r2SCAN+D3(BJ)-ATM gives WAl3 (space group Pmm2) an atomic volume of 15.0 A^3/atom.
HSE06 predicts that Mg2SnSiN4 (space group I-42m) (-3% uniaxial strain along [100]) has a theoretical direct gap Eg,dir of 3.217 eV.
PET-OMat-S (machine-learned potential) gives Ga2Al2P3Sb (space group C2) (remark: without LO-TO splitting) a highest optical phonon frequency at Γ of 419 cm-1.
HSE06+D3(BJ) predicts that Bi3AsSe6 (space group R3m) has a theoretical energy band gap of 0.56 eV.